First-principles data

- SiGe (P2_1, #4): HSE06 (remark: doubtful: it includes the strain energy of another functional's geometry) ΔE_mix vs. P43212 Ge and P43212 Si 28.79 meV/atom